Calculated properties

Au₆In in P4/mmm by DFT (PBEsol) → formation energy 0.0 eV per atom
cubic barium difluoride, -1% equibiaxial strain in (001) by DFT (LDA) → computed band gap 6.6 eV; vs observed: unstrained BaF2 (Fm-3m): band gap = 10.6 eV